Task: estimate the PBEsol+SOC result for Ta₄ZrRh (space group P4/mmm, tetragonal) (remark: doubtful: it includes the strain energy of another functional's geometry).
Answer: E_f -0.1 eV/atom